First-principles data

crystal; space group; theory; remark; Debye temperature from elastic constants [K]
KRhSe2; R3m; DFT (PBEsol); -; 270.2
AgSn2Te3; Immm; DFT-LDA; -; 202.4
CdGe2SiP4; Fmm2; DFT (PBEsol); -; 335.1
Co2Mn3O8; P63mc; DFT (PBEsol); not the ground state; 619.6
Al3P2As; C2/m; PET-OMAD-S (machine-learned potential); -; 423.2
NaLaTe2; R-3m; optB88-vdW; -; 200.6
Sr2BiSbO6; C2/m; DFT (PBEsol); -; 355.5
Si3CO8; C2; r2SCAN meta-GGA; -; 478.6
SnSi7; Amm2; PET-OMAD-S (machine-learned potential); -; 440.1
MgSr2Zn; Fm-3m; DFT (PBEsol); -; 214.2
NaLuTe2; P-3m1; BEEF-vdW; -; 188.0
InGaSSe; Pmn2_1; r2SCAN meta-GGA; doubtful: it relaxed to a cell whose proportions differ from the given one's by over 8%; 218.3
Mg2HgZnS4; R3m; DFT (PBEsol); -; 256.0
MgYNO; Pmc21; HSE06 hybrid DFT; -; 460.2
AgInSnS4; I-4; DFT (PBEsol); -; 211.8
Fr2NbSeCl5; I4mm; DFT (PBEsol); -; 113.0